Task: estimate the HSE result for N on O's site in amorphous InGaZnO4 (cooled at 3 K/ps) (mean over sites, Fermi level at the conduction band minimum, against ½N2 and ½O2) (remark: a learned potential made the glass; not checked against measurements, and a related check on crystals missed; a single hole may be bound too weakly).
Answer: formation energy (charge 0) 4.70 eV

Task: estimate the optB88-vdW//rev-vdW-DF2 result for CCHCCHCHO adsorbed on Ru(0001) (remark: the same calculation in rev-vdW-DF2 missed its lab check).
Answer: formation energy (against CH4(g), H2O(g) and H2(g)) 4.66 eV

Task: estimate the rev-vdW-DF2 result for Mo(CH3C(O)CHC(CH2)O) adsorbed on Mo(321) (remark: this method missed its lab check).
Answer: formation energy (against Mo(s), CH4(g), H2O(g) and H2(g)) 2.52 eV